an isolated pair of neutral N and Y atoms, lowest electronic state found, relative to the separate atoms by scalar-relativistic r²SCAN (remark: not checked against measurements) => interatomic potential at 1 Å 37.87 eV, interatomic potential at 1.1 Å 20.30 eV, interatomic potential at 1.2 Å 9.893 eV, interatomic potential at 1.3 Å 3.641 eV, interatomic potential at 1.4 Å -0.144 eV, interatomic potential at 1.5 Å -2.391 eV
Ne + Hf system (two neutral atoms in free space), zero of energy at infinitely separated atoms, lowest electronic state obtained by scalar-relativistic Hartree-Fock (remark: not checked against measurements; lacks spin-orbit coupling, which matters here) => interatomic potential at 2.4 Å 0.667 eV, interatomic potential at 2.6 Å 0.460 eV, interatomic potential at 2.8 Å 0.318 eV, interatomic potential at 3 Å 0.217 eV, interatomic potential at 3.25 Å 0.131 eV
P + In system (two neutral atoms in free space), zero of energy at infinitely separated atoms, lowest electronic state obtained by scalar-relativistic Hartree-Fock (remark: not checked against measurements) => interatomic potential at 0.6 Å 802.2 eV, interatomic potential at 0.7 Å 493.7 eV, interatomic potential at 0.8 Å 297.9 eV, interatomic potential at 0.9 Å 182.1 eV, interatomic potential at 1 Å 114.8 eV, interatomic potential at 1.1 Å 74.88 eV
Ge + Tc system (two neutral atoms in free space), zero of energy at infinitely separated atoms, lowest electronic state obtained by scalar-relativistic Hartree-Fock (remark: not checked against measurements) => interatomic potential at 0.3 Å 8683.2 eV, interatomic potential at 0.35 Å 5828.2 eV, interatomic potential at 0.4 Å 4037.7 eV, interatomic potential at 0.45 Å 2912.5 eV, interatomic potential at 0.5 Å 2133.0 eV, interatomic potential at 0.6 Å 1117.5 eV